[PW91] LiBaP [P-6m2]: mean atomic volume = 25 Å3/atom